[PET-OMat-S (machine-learned potential)] NiAu4Cu2 (I4/mmm, No. 139): ΔEf = 0.0 eV/atom
[LDA] Ba2PbNb2O8 (R-3m) (remark: doubtful: it includes the strain energy of another functional's geometry): ΔEf = -2.8 eV/atom
[PET-OMat-S (machine-learned potential)] HfNb3Ag4Ge8 (I4mm, No. 107): ΔEf = -0.2 eV/atom
[SevenNet-l3i5 (machine-learned potential)] W2ReMoSn2 (Cmcm): ΔEf = 0.1 eV/atom
[SevenNet-0 (machine-learned potential)] SrNi3Ge2 (P63/mmc, No. 194): ΔEf = -0.5 eV/atom
[rVV10] ZrGeSeTe3 (Cmc21), sheet, 1 layer: ΔEf = -0.5 eV/atom
[HSE06] HfNi6Zn (P-6m2) (remark: doubtful): ΔEf = -0.2 eV/atom
[WC] Cs3RbAg2Bi2 (Pm, No. 6) (remark: doubtful: it includes the strain energy of another functional's geometry): ΔEf = -0.3 eV/atom
[LDA] GeS (P63mc, No. 186), 2D sheet, 1 layer: ΔEf = -0.2 eV/atom
[PET-MAD-S 1.6 (machine-learned potential)] BeZnGe2As4 (C2, No. 5): ΔEf = -0.2 eV/atom
[SOGGA] AgCuAlInTe4 (I-4, No. 82): ΔEf = -0.2 eV/atom
[rev-vdW-DF2] SrIn2I4 (C2/m, No. 12) (remark: doubtful: it includes the strain energy of another functional's geometry): ΔEf = -1.2 eV/atom